DFT results

Compound	Case	Theory	Remark	Result
silicon	Zrᵢ, energetically preferred configuration in each charge state	HSE	the spin is unsure	relaxation volume (charge 0) 13.0 Å³; slope of the formation energy with tensile biaxial strain in the (001) plane (charge 0) -100 meV/%; slope of the formation energy with tensile strain under uniaxial stress along [110] (charge 0, minimum over orientations) -49 meV/%; slope of the formation energy with tensile strain under uniaxial stress along [110] (charge 0, maximum over orientations) -45 meV/%
monoclinic hafnium oxide	nearest-neighbor Si_Hf–Fᵢ pair, energetically preferred configuration in each charge state	HSE	not checked against measurements	relaxation volume (charge -1, Fermi level at the valence band top) 15.4 Å³; relaxation volume (charge -1, Fermi level at the conduction band bottom) 15.3 Å³; slope of the formation energy with tensile biaxial strain in the (001) plane (charge -1, Fermi level at the valence band top) -168 meV/%; slope of the formation energy with tensile strain under uniaxial stress along [100] (charge -1, Fermi level at the valence band top) -129 meV/%